First-principles data

HfSnSe₄ [No. 10] by LDA (remark: doubtful: it includes the strain energy of another functional's geometry) => energy of mixing from SnSe2 and HfSe2 in the P-3m1 structure 58.56 meV/atom